Crystal & Case & Method & Remark & Core-level Ru 3d5/2 binding-energy shift (relative to the substrate's own line) [eV] \\
\hline
clean RuAl(110) surface & surface Ru atom (bonded to 6 Al and 4 Ru, and to Hf of the adsorbate; 0.1 Å below the adsorbate-free surface's top heavy atom) beside reacted HfCl4 (split into Cl3Hf (on Al and Ru) and Cl (on Al and Ru)), surface coverage 1.00 nm⁻² & RPBE ΔSCF on r²SCAN+rVV10 geometries & its lab check passed, but had no case like this; other products may be lower & 0.14 \\